## Hf (P6$_3$/mmc), interstitial carbon atom at an I₂-type stacking fault on (0001)
DFT-r2SCAN results
remark: not checked against measurements
segregation energy (on the lowest site in the fault, negative if bound): -0.119 eV

## bare α-Al2O3(0001), band of the Si-O stretch of O bonded to three Al and Si (mixed with the symmetric Al-O stretch of O bonded to three Al and Si; one mode per cell) at the reacting site after the step SiMe2(NMe2)2 → SiMe2(NMe2)* + NMe2*, 1.4 nm² cell
r2SCAN+rVV10 results
remark: other bonds also changed, which the equation doesn't show; the product may have lower forms
mean length of the stretching bonds: 1.703 Å
Cartesian force constant between the bond's two atoms (along the bond): 15.1 eV/Å²
share of the named motion in the band: 41 %

## glassy Ga$_2$O$_3$, O atom (bonded to 3 Ga; 3.37 Å from the defect) at an O vacancy with one H 2.1 Å away (charge -1; as H on metal; the missing O was bonded to 3 Ga; the metals nearest to the vacant site are Ga at 1.4 Å, Ga at 1.6 Å, Ga at 2.2 Å, Ga at 3.2 Å and Ga at 3.6 Å)
LAK on r2SCAN geometries results
remark: such values missed their lab check; a learned potential made the glass; metals trap two of the electrons
quadrupole coupling C_Q of ¹⁷O: 5.73 MHz

## cubic Y$_2$O$_3$, Hf–Si defect pair (HfY–SiY), charge -2, on the Y site with 6 O at 2.25 to 2.33 Å and the Y site with 6 O at 2.28 Å, atom: Si with 2 O at 1.77 to 1.81 Å, part of the defect
DFT-r2SCAN results
Bader charge of Si (ground state): 0.57 e

## h-BN (P6$_3$/mmc), O–O defect pair (ON–ON), at the measured lattice, charge -1, spin 1/2, about C1 symmetry, nucleus: B with 3 N at 1.44 to 1.45 Å, 2.3 Å from the atom with the most spin
DFT-HSE06 results
quadrupole coupling eQVzz/h of ¹¹B: 3.69 MHz
field-gradient asymmetry η: 0.09
net spin on the atom (in its Voronoi cell): 0.024 electrons
net s spin on the atom (in its PAW sphere): 0.002 electrons
net p spin on the atom (in its PAW sphere): 0.013 electrons

## reaction Mo((CH3)3CN)2(N(CH3)2)2* → Mo(CH3C(CH2)(CH3)N)((CH3)3CN)(N(CH3)2)2* + H* on Si-terminated tetragonal MoSi2(112) precovered with 19.4 Mo per nm², A = 1.65 nm²
rev-vdW-DF2 results
remark: this method missed its lab check on clean surfaces' barriers; the clean surface was searched harder than the layer; it binds differently on the clean surface
energy of the transition state less that on the clean surface, both relative to the gas: -4.30 eV

## amorphous Ga-Zn oxide (Ga:Zn = 5:1), Ga atom (bonded to 5 O; 3.21 Å from the defect) at an O vacancy (charge 0; the missing O was bonded to 2 Ga and 1 Zn; nearest metals Zn at 1.6 Å, Ga at 1.7 Å, Ga at 1.7 Å, Ga at 3.2 Å and Ga at 3.7 Å)
DFT-r2SCAN results
remark: such values missed their lab check; a learned potential made the glass
quadrupole coupling C_Q of ⁷¹Ga: 8.8 MHz
field-gradient asymmetry η: 0.50

## one Ca atom on substrate-free monolayer 1H-MoTe$_2$ with one vacant Mo site, where the adatom comes to rest
r2SCAN+rVV10 results
remark: this method missed its lab check
distance from the sheet's mid-plane: 3.59 Å

## OH on S's site in free-standing monolayer WSSe (Janus 2H)
rev-vdW-DF2 results
most stable charge with Fermi level in mid gap: 1 e

## (CH3)2NNH2 adsorbed on the Ru(0001) surface precovered with 9.8 × 10^14 NH/cm², A = 1.02 nm²
rev-vdW-DF2 results
remark: this method missed its lab check on clean surfaces; it binds differently on the clean surface
change in adsorption energy from the clean surface (positive if weaker): 1.16 eV

## hydroxylated monoclinic ZrO$_2$ (-111) facet with 4.5 μ-OH groups per nm², N atom (bonded to H and 2 C, and to Zr of the surface) of intact adsorbed HNMe2, coverage = 0.75/nm2
r2SCAN on r2SCAN+rVV10 geometries results
Bader charge of N (ground state): -1.22 e
Bader charge of N (with the core hole, counting its charge): -1.22 e
adsorbate's gain of Bader electrons with the core hole (which overstates the charge transfer): 0.15

## wurtzite GaN, Re-on-Ga substitution (ReGa), 1 × 10^20 defects per cm^3, each with charge +2 and 2 unpaired electrons, no scattering by free carriers, mean over crystal directions
PBEsol (partly with r2SCAN force constants) + T-matrix and Boltzmann transport results
remark: the same calculation in r2SCAN missed its lab check on dopants that give free carriers; the defect's scattering is probably a little low; leaves out scattering by the defect's spin or reorientation; from a small supercell, whose images affect the defect strongly
lattice thermal conductivity at 300 K (with only the defect's force-constant change): 140 W/(m K)